Calculated properties

Calculations on CaNiIn$_{2}$ [Cmcm, no. 63] with HSE03 yield a density of states N(E) averaged over approximately E$_{F}$ ± 0.4 eV of 0.373 states/eV per atom. Calculations on CaPtBi$_{2}$ [P$\bar{6}$m2, no. 187] with WC yield a density of states N(E) averaged over approximately E$_{F}$ ± 0.4 eV of 0.564 states/eV per atom.